First-principles data

DFT (r2SCAN) gives Zr4CuAs (space group P4/mcc) a ΔE_f of -0.6 eV atom⁻¹.
PET-MAD-S 1.6 (machine-learned potential) gives the (101) surface of La5In3 (space group I4/mcm) (5.5 Å film) a surface energy of 0.8 J/m2.
DFT (r2SCAN) predicts that CaIrZn2 (space group Cmcm, #63) has an atomic volume of 19 Å³/atom.
DFT (r2SCAN) gives Hf3Cu6Ga5 (space group C2/m, #12) a lattice parameter a of 12.34 Å, a lattice parameter b of 8.755 Å and a lattice parameter c of 4.046 Å.
DFT (r2SCAN) gives SrSn2Ge2 (space group P-3m1, #164) a ΔE_f of -0.3 eV atom⁻¹.
r2SCAN+SOC gives a neutral V_Ti center (site 2 of 3) in Ti7MoC4 (space group R3m, #160) (24-atom cell, from the pure elements) a defect formation enthalpy ΔH_f of 4.3 eV.
DFT (PBEsol) gives the (110) surface plane of ZrIrCoZn (space group F-43m, #216) (6.5 Å film) a work function of 4.4 eV.
hybrid DFT (HSE06) predicts that a film, in (110) orientation, of IrIn2 (about 9 Å thick) (remark: doubtful) has an average DOS within approximately ±0.2 eV of the Fermi level of 0.385 states/eV per atom.